Calculated properties

YRu2Si2 (space group I4/mmm, tetragonal), Hf_Y, 1 of 5 replaced | DFT-r2SCAN | cell parameter a 4.148 angstrom | c 9.453 angstrom | mean distance between the dopant and its 18 nearest neighbours 3.183 angstrom | relative change in mean atomic volume -1.718 %
TaNbC2 (space group P-3m1, trigonal), Bi_Nb, 1 of 8 replaced | DFT-PBE | cell parameter a 3.733 angstrom | c 8.999 angstrom | mean distance between the dopant and its 5 nearest neighbours 2.341 angstrom | relative change in mean atomic volume 2.850 %
Ca4Te3Se (space group Pm-3m, cubic), Sr_Ca (next to 2 Se and 4 Te), 1 of 16 replaced | DFT-PBEsol | cell parameter a 6.220 angstrom | mean distance between the dopant and its 6 nearest neighbours 3.172 angstrom | relative change in mean atomic volume 1.027 %
Mo4Se7Te (space group P3m1, trigonal) | PBE+D3(BJ) | cell parameter a 3.304 angstrom | c 25.71 angstrom
RuCuAl4 (space group P2_1/m, monoclinic) | DFT-PBEsol | cell parameter a 4.129 angstrom | cell parameter along the b axis 5.634 angstrom | c 8.290 angstrom | theoretical density 4.702 g/cm3 | ⟨d_NN⟩ 2.488 angstrom | angle β between the conventional lattice vectors a and c 93.31 °
Ge2SiC (space group P3m1, trigonal) | DFT-PBEsol | cell parameter a 3.541 angstrom | c 6.004 angstrom
WMo2AlN4 (space group P1, triclinic), C_N (next to 1 Mo and 2 W), 1 of 12 replaced | DFT-PBE | cell parameter a 3.102 angstrom | cell parameter along the b axis 5.844 angstrom | c 6.322 angstrom | mean distance between the dopant and its 3 nearest neighbours 2.076 angstrom | relative change in mean atomic volume -0.504 %
TaTiGe2Si2 (space group F222, orthorhombic) | DFT-PBEsol | cell parameter a 4.882 angstrom | cell parameter along the b axis 8.423 angstrom | c 8.662 angstrom | theoretical density 8.024 g/cm3 | ⟨d_NN⟩ 2.569 angstrom | average distance from Ta to its 10 nearest neighbors 2.731 angstrom